Compound; Method; Interface energy [J/m²]
Ag3Sb/AlN(10-10) Schottky junction; r²SCAN; 1.90
CoGa on GaN(0001); r²SCAN; 1.04
ZrPt3/GaN(000-1) Schottky junction; r²SCAN; 1.10
Ca/Ga2AsSb(110) Schottky junction; r²SCAN; -2.98
Nb3Sb on Si(001); r²SCAN; 0.91
NiSi2/Si(100) Schottky junction, with Ir segregated at the interface; r²SCAN; 0.01
Mo3Si on GaAs(001); r²SCAN; 1.29
CoSi2/CdS(000-1) Schottky junction; r²SCAN; 1.55